Computed values

Crystal	System	Theory	Remark	Zinc-67 quadrupolar coupling C_Q [MHz]
a-InGaZnO<sub>4</sub> (cooling rate 270 K/ps)	Zn atom (bonded to 4 O at 1.89 to 2.09 Å), defect-free, melt-quenched sample 3	r²SCAN with semicore states	such values missed their lab check; a learned potential made the glass	21.6